the 180° domain wall on (11-20) in wurtzite Ga0.750Sc0.250N, the armchair inversion boundary, one random arrangement of 240 sites
functional: HSE06 on r2SCAN+rVV10 geometries
remark: not checked against measurements
domain wall energy density: 270 mJ/m²
mean barrier for uniform one-step translation of the domain wall without kinks or nuclei: 209 mJ/m²

(010) 180° domain wall in orthorhombic Pca21 Hf0.5Zr0.5O2, with the tetragonal pattern reversed and the polar layers in register, which is locally Pbca, cations ordered in planes that alternate along c, at -3% biaxial strain across the polar axis
functional: r2SCAN
remark: not checked against measurements
domain wall energy density: -81.8 mJ/m²
barrier for the whole wall to move one step, with oxygen staying in its cation tetrahedron: 412.8 mJ/m²
polarization jump across the domain wall, O kept within its cation tetrahedron: 124.7 μC/cm²

180° domain wall on the (10-10) plane in wurtzite Ga0.954B0.046N, zigzag IDB*, single disorder realization, 216 sites
functional: r2SCAN on r2SCAN+rVV10 geometries
remark: not checked against measurements
domain wall energy density: 314 mJ/m²
mean barrier for uniform one-step translation of the domain wall without kinks or nuclei: 558 mJ/m²

180° domain wall on the (21-30) plane in wurtzite InN, IDB* with kinks 2.5 u.c. apart, migration step = shift of the existing kinks, -4% biaxial strain ⊥ c
functional: LDA on r2SCAN+rVV10 geometries
remark: not checked against measurements; one structure has almost no gap
domain wall energy density: 319.8 mJ/m²
activation energy per unit area for moving the entire domain wall one step: 225.4 mJ/m²